Q: What does GLLB-SC give for β-tin nitride (P6$_3$/m)?
A: The computed direct band gap is 1.229 eV.
As measured, Sn3N4 (γ, spinel, Fd-3m) has a band gap of 1.55 eV.

Q: What does PBEsol give for In2Al2As3N (Amm2)?
A: The ΔH$_f$ is -0.23 eV per atom.

Q: What does MACE-MPA-0 (machine-learned potential) give for Y$_2$Au$_2$Te (P-6m2)?
A: The C$_{44}$ is 16.37 GPa, the ν (Hill average) is 0.369, the longitudinal wave velocity of the polycrystalline aggregate is 3.333 km s⁻¹, the polycrystalline transverse sound velocity is 1.516 km s⁻¹ and the elastic-constant Debye temperature T$_D$ is 169.6 K.

Q: What does LDA give for AlB$_3$P$_2$Sb$_2$ (Cmm2) (at 12 GPa)?
A: The lowest q = 0 optical phonon frequency ν$_{opt}$ (minus sign if imaginary) is 93.81 1/cm.

Task: estimate the r2SCAN+D3(BJ) result for KLiSe (P-6m2).
Answer: ΔH$_f$ -1.36 eV per atom

Q: What does PBEsol give for Sc$_3$InGa$_2$N$_6$ (Pmmm) (on the lattice of Sc3InAl2N6)?
A: The computed direct band gap is 0.738 eV.

Task: estimate the HISS result for ordered Mo$_{0.75}$W$_{0.25}$O$_2$ (Pm-3m) (remark: doubtful: the cells may be in different spin or electronic states, so their differences needn't come from the stated change).
Answer: computed band gap E$_g$ 2.62 eV

Q: What does PET-OMat-S (machine-learned potential) give for Nb$_3$VC$_2$N$_2$ (R-3m)?
A: The C$_{44}$ is 179.5 GPa, the ν (Hill average) is 0.283, the longitudinal wave velocity of the polycrystalline aggregate is 8.041 km s⁻¹, the polycrystalline transverse sound velocity is 4.426 km s⁻¹ and the elastic-constant Debye temperature T$_D$ is 666.5 K.